Computed values

According to DFT (r2SCAN), Hf2O (space group Pnnm) has a mean Bader charge (Hf) of 0.75 e and a mean Bader charge (O) of -1.50 e.